## (103)-oriented tetragonal Fr$_4$Sr$_3$CaBi$_4$ surface (space group P4/nmm)
r2SCAN+rVV10 results
surface energy σ: 0.4 J m-2